- GaAlAs2 (P-4m2) with Mg on 6.25% of the Al sites (6.8×10²⁰ cm⁻³), ordered alloy, periodic array of neutral dopants, at the undoped r2SCAN lattice, no spin-orbit coupling: TASK on r²SCAN geometries (remark: not checked against measurements) E$_{VBM}$ − E$_{F}$ (pristine host, rigid bands, equal hole concentration) 0.192 eV, DOS(E$_{F}$) of the pristine host under equivalent rigid-band hole doping 5.7e+21 per eV per cm³